InGaZnO4 (amorphous, quench rate = 270 K/ps), O atom (bonded to 1 In, 1 Ga and 2 Zn; 3.61 Å from the defect) at interstitial H (charge +1; as a hydroxyl; nearest metals Ga at 2.5 Å, Ga at 2.6 Å, Ga at 2.7 Å, In at 2.8 Å and Zn at 2.8 Å)
functional: LAK on r2SCAN geometries
remark: such values missed their lab check; a learned potential made the glass
¹⁷O quadrupole coupling C_Q (eQV_zz/h): 2.11 MHz